Simulation summary

amorphous InGaZnO4 of low density (5.53 g/cm³), 24 Ga atoms, defect-free, quenched sample 2
functional: LAK on r²SCAN geometries
remark: such values missed their lab check; a learned potential made the glass
⁷¹Ga C_Q magnitude averaged over all sites: 17.0 MHz
⁷¹Ga QCC C_Q (mean magnitude over the 18 atoms with oxygen coordination number 4): 16.7 MHz
⁷¹Ga QCC C_Q (mean magnitude over the 6 atoms with oxygen coordination number 5): 18.1 MHz